DFT results

a-Al₂O₃ (7.2 F/nm²), surface F atom (bonded to 2 Al; level with the surface's top heavy atom; one of 2 alike)
functional: r2SCAN+rVV10
remark: one small patch, and a learned potential made the glass; the surface is metastable, as it has a lower form
shortest bond length F-Al: 1.72 Å
longest bond length F-Al: 2.03 Å